DFT results

We ran r2SCAN+U on rutile nickel difluoride and found that its E_f is -2.31 eV/atom. Experiment gives NiF2 (P42/mnm) a formation enthalpy of -2.25 eV/atom (298 K).

When Ni4Fe2O11 (R3m) is calculated with r2SCAN+U, the E_f is -0.92 eV/atom.

We ran r2SCAN+U on trigonal ScMnMgO4 (P31m) and found that its E_f is -2.98 eV/atom.

When In2TeSe5 (P-3m1) is calculated with r2SCAN+rVV10, the E_f is -0.27 eV/atom.